First-principles data

Calculations on MoSe8TaTi2 [Pmm2, #25] ((010) biaxial strain, ε = -1.2%) with rev-vdW-DF2 yield an electronic density of states near the Fermi level (within about 0.4 eV) of 0.520 states/eV per atom, a strain-induced change in total energy of 3.581 meV atom⁻¹ and an avg. in-plane stress (+ = tension) of -2.156 GPa.